Simulation summary

1. 2 added F at a regular Ge-Ge bond near the nitridated GeO2/Ge(001) interface, 1.1 Å into the Ge from interface 2: HISS (remark: one site in one model; not checked against measurements) reaction energy ΔE for passivation with a reservoir of F2 molecules (Fermi level in the middle of the germanium band gap, negative when exothermic) -5.74 eV, passivation reaction energy (negative if exothermic) from 2 HF, releasing H2 (Fermi level at mid-gap of Ge) 0.34 eV
2. hydroxylated monoclinic ZrO2(001) (bridging OH density 7.5 nm⁻²), band of the O-H stretch of hydrogen-bonded OH bonded to two Zr (the higher in wavenumber of 2 such; 2 modes per cell) at the reacting site after the step O-H* + SiMe3(NMe2) → O-SiMe3* + HNMe2, 1.1 nm² cell: DFT (PBEsol) (remark: not checked against measurements; the product may have lower forms) IR band intensity per simulation cell (electric field along the surface normal) 1.0 km/mol
3. clean a-Al2O3 slab, surface Al atom (bonded to 4 O; 2.4 Å below the adsorbate-free surface's top heavy atom) beside reacted ZnEt2 (split into C2H5Zn (on O) and C2H5 (on Al)), coverage 0.90 per nm²: HSE06 ΔSCF on r2SCAN+rVV10 geometries (remark: its lab check passed, but had no case like this; one small patch, and a learned potential made the glass; other products may be lower) ΔBE(Al 2p3/2) vs. the substrate peak 0.39 eV
4. a-HfO2 with OH coverage of 6.7 nm⁻², surface O atom (bonded to H and Hf, and to Al of the adsorbate; level with the adsorbate-free surface's top heavy atom; one of 2 alike) beside intact adsorbed AlMeCl2, coverage 0.84 per nm²: r2SCAN on r2SCAN+rVV10 geometries (remark: one small patch, and a learned potential made the glass; partly dissociated, with a bond stretched by over 18%) atoms-in-molecules (AIM) charge on O in the ground state -1.40 e, Bader charge on O in the core-hole state, including the charge of the hole -0.86 e
5. Ni3Si [Pm-3m], vacancy-assisted Al migration, on Ni's site, paired with a vacancy of Ni: r2SCAN meta-GGA QB(Al, TS) from Bader charge analysis 2.14 e, Al magnetic moment at the saddle point 0 Bohr magnetons, relaxation volume ΔV_rel at the transition state 2.3 Å³, shortest Al–Ni separation in the transition-state geometry 2.31 Å, shortest Al–Si separation in the transition-state geometry 2.59 Å
6. Ni(111) with an adatom, reaction NiCl2* + CO(g) → NiCl2(CO)* at the added Ni atom (originally bonded to 3 Ni), 1.30 nm² cell: RPBE//r2SCAN+rVV10 (remark: not checked against measurements; a state may be metastable) reaction energy for uptake of the ligand -0.83 eV
7. H-terminated Ge(110) (one H per surface Ge atom), etch step (*Ge)(*GeH)GeF2 + HF(g) → (*GeH)GeF3 + *GeH (HF breaking the Ge-Ge back bond; once the site has reacted with 1 HF), 1.36 nm² cell: r2SCAN+rVV10 (remark: this method missed its lab check on barriers; a higher saddle may lie on the way) Ea (from the adsorbed state) 1.52 eV, E(TS) − E(separated reactants) 1.11 eV, Ea (reverse) 1.67 eV
8. alpha-quartz SiO2 [P3221], C on Si's site next to S on O's site, charge +1, spin 1/2, about C1 symmetry, nucleus: Si with 3 O at 1.61 Å and 1 S at 2.09 Å, 2.09 Å from the atom with the most spin: PBEsol on HSE06 geometries integrated spin magnetization in the atom's Voronoi volume 0.006 electrons
9. interstitial O near the interface of amorphous HfO2 on amorphous InGa3Zn2O8, 0.7 Å into the amorphous HfO2 from interface 1, bonded to 2 O at charge +2, bonded to 2 Hf + 2 Zn at charge -2: HSE06 hybrid DFT (remark: one site in one model; not converged with the cell's size; this method missed its lab check) trap energy ET − EV for the +2/+1 transition, with respect to the a-InGa3Zn2O8 valence band 1.24 eV, separation between the amorphous InGa3Zn2O8 conduction-band edge and the +2/+1 trap level, EC − Et 1.62 eV, trap energy ET − EV for the +2/+1 transition, with respect to the a-HfO2 valence band 0.69 eV, separation between the amorphous HfO2 conduction-band edge and the +2/+1 trap level, EC − Et 4.87 eV
10. cubic In2O3, Hg on the In site (Hg_In), on the In site with 6 O neighbours at a mean 2.19 Å, net spin 0 μB at charge +1 and 1 μB at charge 0: HISS (remark: a lower electronic state was found; such barriers missed their lab check, and real ones can be far lower) classical e⁻ capture barrier (CCD curve crossing, q_initial = +1) 0.21 eV, Marcus activation energy for electron capture by the defect in charge state +1 0.32 eV
11. Hf-O cleavage TS with OH⁻ in water, Hf(OH)F2-OHf(OH)3 cluster model of HfO2, 3 further explicit waters, etchant at 1 mol/L, hydrolysis; at this point: Hf-O breaks: B3LYP-D4/C-PCM Hf–O_LG distance (LG: leaving group) 3.322 Å, absolute value of the imaginary frequency 70 1/cm
12. amorphous InGaZnO4 with 6.9 OH per nm², band of the Al-Cl stretch of Cl bonded to Al (one mode per cell) at the reacting site before the step O-H* + O-AlCl2* → (O)2AlCl* + HCl (earlier: AlCl3 monomer binds at O-H and loses Cl as HCl), 1.2 nm² cell: r2SCAN+rVV10 (remark: one small patch, and a learned potential made the glass; other bonds also changed, which the equation doesn't show) ⟨d⟩ of the stretching bonds 2.097 Å, bond-projected interatomic force constant in Cartesian coordinates 14.0 eV/Å², proportion of the band due to the named motion 68 %